PBEsol run on orthorhombic Zn₃SSeTe [Imm2] finished: computed band gap = 1.07 eV
HSE06 run on orthorhombic Na₂AgAsS₄ [Pmn2₁] finished: computed band gap = 2.71 eV
rVV10 run on monoclinic BiSb₃Se₄Te₂ [Cm], atomically thin sheet, 2 monolayers finished: computed band gap = 0.43 eV
r²SCAN run on YScTa2O8 [C2] finished: computed band gap = 4.31 eV